First-principles data

Ir1 Sr2, (110) surface slab, slab thickness of about 8 Å; DFT-PBEsol; length of lattice vector a: 5.039 angstrom; cell length b: 7.127 angstrom; avg. NN distance r_NN: 3.021 angstrom; thickness t measured between outermost atomic centres: 5.125 angstrom
ruthenium in R-3m, (11-20)-oriented surface, film 4.0 angstroms in thickness; DFT-PBEsol; density of states within about 0.2 eV of the Fermi energy: 1.522 states/eV per atom
Al1 As2 B1 in P-4m2, tin substitutional on boron, sublattice concentration 1/8; DFT-HSE06; calculated largest gap near E_F: 1.043 eV; calculated HOMO-LUMO energy gap ΔE_HL: 0.000 eV
Sc2GeTe in R3m, (11-20) surface, 9.9 Å film; DFT-PBEsol; vacuum work function: 4.0 eV
Al3 Ga1 Sb4 in Pm, neutral gallium vacancy, cell size N_atoms = 32; DFT-HSE06; calculated largest gap near E_F: 1.012 eV; calculated HOMO-LUMO energy gap ΔE_HL: 0.000 eV
YSeF in P63/mmc, (11-20) surface, 7.9 Å film; DFT-PBEsol; calculated band gap: 2.0 eV
Al2 Cr1 Ir1 in Fm-3m, neutral aluminum vacancy, cell size N_atoms = 32; DFT-r2SCAN; mean outward displacement of first-shell atoms from the defect site: -0.039 angstrom; maximum host-atom displacement Δr_max: 0.131 angstrom
Al1 Cu4 N4 Sc3 Sr4 in I4mm; r²SCAN+D3(BJ)-ATM+SOC (remark: doubtful: it includes the strain energy of another functional's geometry); energy of mixing ΔE_mix (reference states: SrCuAlN and SrCuScN, both in space group P4/nmm): -3.119 meV atom⁻¹
α-cristobalite germanium dioxide, neutral interstitial hydrogen, cell size N_atoms = 24; DFT-r2SCAN; maximum host-atom displacement Δr_max: 0.327 angstrom
Au1 Ba1 O2 in R-3m, (11-20)-oriented surface, film 6.3 angstroms in thickness; BEEF-vdW; calculated band gap: 0.0 eV
Ge8SSe5Te2 in Pm; DFT (LDA); calculated largest gap near E_F: 0.714 eV; calculated HOMO-LUMO energy gap ΔE_HL: 0.714 eV
Ti4GeSi in P4/mcc, (101) surface, 3.9 Å film; N12; vacuum work function: 3.5 eV
Hf1 Mo2 S5 Se5 Ti2 in Cm; r²SCAN+rVV10; magnetic moment per atom: 0.2 Bohr magnetons per atom
Al1 Ga4 Sb5 in I-4, (100)-oriented surface, film 19.4 angstroms in thickness; DFT-r2SCAN (remark: doubtful: it includes the strain energy of another functional's geometry); surface energy γ: 0.8 J/m^2
Pt5 Se9 Te1 in P1, neutral platinum vacancy (site 2 of 5), cell size N_atoms = 30; r²SCAN+rVV10; density of states within about 0.4 eV of the Fermi energy: 0.350 states/eV per atom
pyrite-type GeN2; DFT-PBEsol; calculated largest gap near E_F: 2.393 eV; calculated HOMO-LUMO energy gap ΔE_HL: 2.393 eV